When Y6BiSe4 (space group No. 63) is calculated with r2SCAN+rVV10, the enthalpy of formation is -1.70 eV atom⁻¹. We ran r2SCAN on ordered Hf0.5Zr0.5Rh (space group No. 63) and found that its mean linear thermal expansion coefficient at 300 K within the full quasi-harmonic approximation (r2SCAN) is 7.7 ppm/°C and its fraction of the positive contribution to thermal expansion canceled by modes with negative Grüneisen parameters at 300 K (r2SCAN) is 0.00 %. When Lu12CoTa3O28 (space group C2) is calculated with PBE0, the ρ is 9.44 g/cm^3 and the decomposition energy ΔE_d (compound minus competing phases) is 47 meV/atom. We ran r2SCAN on M-terbium tantalate and found that its cell volume per atom is 12.4 Å3/atom.